DFT results

Compound, System, Functional, Remark, Result
gas-phase reaction Ru(EtCp)Me(CO)2 + SiH4 → Ru(EtCp)H(CO)2 + SiH3Me, -, PBE0-D3(BJ), not checked against measurements; oxidative addition wasn't searched, "activation enthalpy at 298 K (one step, from separated reactants) 204.8 kJ/mol; activation entropy at 298 K and 1 bar (one step, from separated reactants) -140 J/(mol K)"
the gas-phase ligand exchange ZnCl2 + SiH2Cl2 → ZnHCl + SiHCl3, -, CCSD(T)//ωB97X-D3(BJ), "not checked against measurements; its basis overbinds saddles with such heavy atoms, so the barrier is probably too low", "activation enthalpy at 298 K (from separated reactants, singlet path) 80.0 kJ/mol"
the gas-phase reaction BiH2(NiPr2) → BiH3 + iPrN=CMe2, -, ωB97M(2)//PBE0-D3(BJ), not checked against measurements, activation enthalpy at 298 K (one step) 237.2 kJ/mol
the gas-phase reaction VO(OiPr)3 → VO(OH)(OiPr)2 + propene, -, CCSD(T)//PBE0-D3(BJ), not checked against measurements, activation enthalpy at 298 K (one step) 244.0 kJ/mol
"Al(CH3)2Cl + SiH2Cl2 → Al(SiHCl2)(CH3)Cl + CH4 (silylation, gas phase)", -, ωB97M-V//ωB97X-D3(BJ), not checked against measurements, "activation enthalpy at 298 K (from separated reactants, singlet path) 148.4 kJ/mol"
the gas-phase reaction Mo(Me-amd)3 + H2 → MoH(Me-amd)2 + HMe-amd, "Me-amd: N,N'-dimethylacetamidinato", PBE0-D3(BJ), not checked against measurements; oxidative addition wasn't searched, "activation enthalpy at 298 K (one step, from separated reactants) 141.4 kJ/mol; activation entropy at 298 K and 1 bar (one step, from separated reactants) -139 J/(mol K)"
gas-phase reaction Ti(OiPr)4 → Ti(OH)(OiPr)3 + propene, -, PBE0-D3(BJ), not checked against measurements, activation enthalpy at 298 K (one step) 245.6 kJ/mol; activation entropy at 298 K and 1 bar (one step) 13 J/(mol K)
the gas-phase reaction Al(CH3CH(CH2)CH3)Cl2 → Al(CH3)Cl2 + CH3CHCH2, -, ωB97M(2)//PBE0-D3(BJ), the same calculation in ωB97M-V missed its lab check on main-group barriers, activation enthalpy at 298 K (one step) 154.5 kJ/mol
gas-phase abstraction Cu(acac)2 + CH3 → Cu(CH3C(O)CHC(CH2)O)(acac) + CH4, acac: acetylacetonate, PBE0-D3(BJ)//ωB97X-D3(BJ), the same calculation in ωB97M-V missed its lab check on activation energies, "activation enthalpy at 298 K (from separated reactants, triplet path) 23.6 kJ/mol"
gas-phase reaction WBr5 + SiH4 → WHBr4 + SiH3Br, -, ωB97M(2)//PBE0-D3(BJ), not checked against measurements; spin-orbit coupling is treated only roughly, "activation enthalpy at 298 K (one step, from separated reactants) 58.2 kJ/mol"
the gas-phase reaction HfCl4 + Si(OH)(CH3)(OSiH3)2 → Hf(OSi(CH3)(OSiH3)2)Cl3 + HCl, second reactant: a molecular model of a silanol beside a methyl; surface modeled: a low-k organosilicate, PBE0-D3(BJ)//ωB97X-D3(BJ), "not checked against measurements; the saddle lies below the separated products; another of the model's groups binds in the highest saddle, which may lie too low", "activation enthalpy at 298 K (from separated reactants, singlet path) -30.5 kJ/mol"
the gas-phase oxidative addition Co(CO)3 + N2H4 → Co(NH2)2(CO)3, -, r2SCAN-D4//ωB97X-D3(BJ), the same calculation in ωB97M-V missed its lab check on activation energies, "activation enthalpy at 298 K (from separated reactants, doublet path) 24.2 kJ/mol"